amorphous 63.6SnO₂–13.6In₂O₃–13.6SiO₂–9.1WO₃ (mol%) by r²SCAN+rVV10 (remark: a learned potential made the glass) → mass density (ρ) 6.133 g/cm3, elastic modulus 97.7 GPa, cation coordination number (mean) 5.52, bond length (mean) 2.034 angstrom, formation energy -1.93 eV/atom
amorphous 64.3SiO₂–19Na₂O–16.7MgO (mol%) by r²SCAN+rVV10 (remark: a learned potential made the glass) → mass density (ρ) 2.471 g/cm3, elastic modulus 65.5 GPa, cation coordination number (mean) 4.42, bond length (mean) 1.967 angstrom, formation energy -2.82 eV/atom
amorphous Zr39La31Al30 oxide by r²SCAN+rVV10 (remark: a learned potential made the glass) → mass density (ρ) 5.199 g/cm3, elastic modulus 121 GPa, cation coordination number (mean) 6.00, bond length (mean) 2.193 angstrom, formation energy -3.58 eV/atom
amorphous Si71Ca29 oxynitride with 61% N by r²SCAN+rVV10 (remark: a learned potential made the glass) → mass density (ρ) 2.910 g/cm3, elastic modulus 139 GPa, cation coordination number (mean) 4.65, bond length (mean) 2.013 angstrom, formation energy -1.94 eV/atom
amorphous 68.4TiO₂–31.6Al₂O₃ (mol%) by r²SCAN+rVV10 (remark: a learned potential made the glass) → mass density (ρ) 3.664 g/cm3, elastic modulus 138 GPa, cation coordination number (mean) 5.20, bond length (mean) 1.890 angstrom, formation energy -3.26 eV/atom
amorphous Si₁₈Ge₅Se₅₀Te₂₆.₉ by a learned potential → mass density (ρ) 4.014 g/cm3, atomic density 29.26 atoms/nm³, average CN 2.485
amorphous Ni56N24Si20 by r2SCAN (remark: a learned potential made the glass) → mass density (ρ) 6.479 g/cm3, mean coordination number (MCN) 9.28, bond length (mean) 2.367 angstrom, formation energy -0.193 eV/atom
amorphous 62.7ZrO₂–13.3Al₂O₃–16.9TiO₂–7.2Sc₂O₃ (mol%) by r²SCAN+rVV10 (remark: a learned potential made the glass) → mass density (ρ) 4.707 g/cm3, elastic modulus 143 GPa, cation coordination number (mean) 5.94, bond length (mean) 2.045 angstrom, formation energy -3.54 eV/atom